[optB86b-vdW on r2SCAN geometries] TaC (Fm-3m, cubic), vacancy-assisted Co migration, C sublattice, paired with V_C, rich limits at the elemental references or the onset of spontaneous vacancy formation, other compounds not considered (remark: the same calculation in r2SCAN missed its lab check; diffusion in real samples may be far faster): activation energy of diffusion with equilibrium vacancies, Ta-rich = 2.50 eV, activation energy of diffusion with equilibrium vacancies, C-rich = 3.10 eV
[r2SCAN on HSE06 geometries] α-quartz SiO2 (P3_221, trigonal), Cu_Si center, charge -1, spin 1, about C2 symmetry, nucleus: Si with 4 O at 1.58 to 1.63 Å, 3.14 Å from the atom with the most spin, mean of 2 alike (remark: the isotropic part lacks core polarization): isotropic HFCC of ²⁹Si = 0.14 MHz, ²⁹Si anisotropic HFCC A_aniso (A∥ = A_iso + 2A_aniso) = -0.74 MHz
[r2SCAN+rVV10] one Ag atom on unsupported monolayer h-BN with a four-atom pore (one B and its three neighbours missing), at its most stable site: out-of-plane distance from the centre plane of the sheet = 0.01 Å, QTAIM charge of Ag = 0.08 e, Hirshfeld spin moment of Ag = 0.14 Bohr magnetons, M_tot = 1 Bohr magnetons, minimum Ag–B separation = 2.21 Å
[HSE06-D3(BJ)//r2SCAN+rVV10] Si(100)-(2×1), with one Cl on each dimer atom, reaction Cl* + SiH4 → H* + SiH3Cl, 1.18 nm² cell (remark: not checked against measurements; the gaseous product is hardly bound there): reaction energy from the separated reactants to the adsorbed products = 0.02 eV
[PBE0-D3(BJ)//ωB97X-D3(BJ)] gaseous ZnCl2(C2H4), name: dichloro(ethylene)zinc (remark: not checked against measurements): first vertical ionization energy = 10.37 eV, vertical first electron affinity = 0.30 eV, electron affinity (adiabatic) = 1.39 eV, negative-ion vertical detachment energy = 2.49 eV
[HSE06 on r2SCAN geometries] amorphous Ga-Zn oxide (Ga:Zn = 1:1), O atom (bonded to 2 Ga and 1 Zn; 2.01 Å from the defect) at an O vacancy (charge +2; the missing O was bonded to 1 Ga and 3 Zn; nearest metals Ga at 2.1 Å, Zn at 2.2 Å, Zn at 2.2 Å, Zn at 2.2 Å and Ga at 3.0 Å) (remark: such values missed their lab check; a learned potential made the glass; includes a lasting rearrangement of the glass): oxygen-17 quadrupolar coupling C_Q = 5.42 MHz
[CCSD(T)//PBE0-D3(BJ)] gas-phase reaction SiH3OH → SiH2OH + H (remark: not checked against measurements): reaction enthalpy at 298 K = 388.6 kJ mol⁻¹
[harmonic transition-state theory on RPBE//rev-vdW-DF2] the reaction cyclo[C(CC)CHCHCCHCH]* → cyclo[C(CC)CCHCCHCH]* + H* on Ru(10-11): base-10 logarithm of the forward reaction rate constant in s⁻¹ at 200 °C = 5.7, base-10 logarithm of the forward reaction rate constant in s⁻¹ at 300 °C = 7.0, base-10 logarithm of the forward reaction rate constant in s⁻¹ at 400 °C = 8.0, log₁₀(k_−1/s⁻¹), reverse step, per site with θ = 1 for each reacting adsorbate, T = 300 °C = 7.4